Simulation summary

DFT-PBEsol gives a slab cut parallel to the (010) plane of Ir₂CaB₂ (thickness ≈ 9 Å, Mg substituted for the outermost Ca) an electronic density of states near the Fermi level (within about 0.2 eV) of 0.377 states/eV per atom.
HISS gives the (101̄0) facet of Al₆CoGe₂ (P6̄2m, #189) (23.0 Å slab) an electronic density of states near the Fermi level (within about 0.2 eV) of 0.188 states/eV per atom.
DFT-PBEsol predicts that the (001) surface of CaNi4Sn6 (I-42m) (4.7 Å film) has an electronic density of states near the Fermi level (within about 0.2 eV) of 0.677 states/eV per atom.
r2SCAN+SOC gives the (010) facet of MoTi₄ (P2₁/m, #11) (8.7 Å slab) an electronic density of states near the Fermi level (within about 0.2 eV) of 1.313 states/eV per atom.
HISS+SOC gives the (010) facet of BaPt₂GeBi (P2₁/m, #11) (4.7 Å slab) an electronic density of states near the Fermi level (within about 0.2 eV) of 0.429 states/eV per atom.
vdW-DF-C09 gives a slab cut parallel to the (110) plane of InAgAuY (thickness ≈ 10 Å, Cu substituted for the outermost Ag) an electronic density of states near the Fermi level (within about 0.2 eV) of 0.497 states/eV per atom.
PBEsol+SOC gives the (10-10) surface of UCoAl (P-62m) (5.6 Å film) an electronic density of states near the Fermi level (within about 0.2 eV) of 1.775 states/eV per atom, a maximum spin magnetic moment on a single atom of 1.756 μ_B and a maximum absolute site-resolved orbital moment m_orb of 2.130 μ_B.
DFT-PBEsol predicts that a slab cut parallel to the (112̄0) plane of AlCoRh₂ (thickness ≈ 8 Å, Ni substituted for the outermost Al) has an electronic density of states near the Fermi level (within about 0.2 eV) of 1.378 states/eV per atom, a spin polarisation of the electronic states near the Fermi level of -18.39 % and a maximum spin magnetic moment on a single atom of 1.722 μ_B.
DFT-PBEsol predicts that the (001) facet of Cr₃V (Cmcm, #63) (8.1 Å slab) has an electronic density of states near the Fermi level (within about 0.2 eV) of 0.954 states/eV per atom.
WC predicts that a (001) film of Au5Ag6Ga (about 12 Å thick ({110} on the underlying tetragonal axes), with Li for the outermost Ag) (remark: doubtful) has an electronic density of states near the Fermi level (within about 0.2 eV) of 0.329 states/eV per atom.
vdW-DF-C09 predicts that the (110) facet of half-Heusler NiTiSb (6.2 Å slab) has an electronic density of states near the Fermi level (within about 0.2 eV) of 0.736 states/eV per atom.
optB88-vdW predicts that the (100) surface of InGa3 (I4/mmm) (4.1 Å film) (remark: doubtful) has an electronic density of states near the Fermi level (within about 0.2 eV) of 0.405 states/eV per atom.
DFT-HSE06 predicts that the (11-20) surface of LaIrAl2 (R3m) (8.7 Å film) has an electronic density of states near the Fermi level (within about 0.2 eV) of 0.422 states/eV per atom.
HISS gives W₄Ta₅ (I4/mmm, #139) an electronic density of states near the Fermi level (within about 0.2 eV) of 0.652 states/eV per atom.
DFT-HSE06 gives the (110) facet of CoB (I4₁/amd, #141) (5.2 Å slab) an electronic density of states near the Fermi level (within about 0.2 eV) of 0.322 states/eV per atom.
DFT-PBEsol predicts that the (112̄0) facet of ZnHf₂C (R3̄m, #166) (6.5 Å slab) has an electronic density of states near the Fermi level (within about 0.2 eV) of 0.760 states/eV per atom.
DFT-r2SCAN gives the (010) facet of PtLu₂ (Pnma, #62) (9.2 Å slab) an electronic density of states near the Fermi level (within about 0.2 eV) of 0.833 states/eV per atom.
DFT-PBEsol predicts that Al₃Cu₂ (P3̄m1, #164) has an electronic density of states near the Fermi level (within about 0.2 eV) of 0.258 states/eV per atom.
MS-PBEl predicts that Hf2CoAu (P21/m) has an electronic density of states near the Fermi level (within about 0.2 eV) of 0.567 states/eV per atom.
DFT-r2SCAN predicts that WMo (Cmme) has an electronic density of states near the Fermi level (within about 0.2 eV) of 0.488 states/eV per atom and a mean Fermi velocity ⟨vF⟩ of 7.488 10⁵ m/s.
DFT-PBEsol gives the (100) facet of CrWB (Immm, #71) (9.1 Å slab) an electronic density of states near the Fermi level (within about 0.2 eV) of 0.679 states/eV per atom.
DFT-PBEsol gives the (101) facet of Ag₃Pd₄ (I4/mmm, #139) (8.3 Å slab) an electronic density of states near the Fermi level (within about 0.2 eV) of 0.941 states/eV per atom.
DFT-r2SCAN gives the (110) facet of AlCuNiZr (F4̄3m, #216) (8.6 Å slab) an electronic density of states near the Fermi level (within about 0.2 eV) of 0.596 states/eV per atom.
DFT-PBEsol gives the (112̄0) facet of PdCo (P6̄m2, #187) (5.3 Å slab) an electronic density of states near the Fermi level (within about 0.2 eV) of 1.106 states/eV per atom and a maximum spin magnetic moment on a single atom of 2.099 μ_B.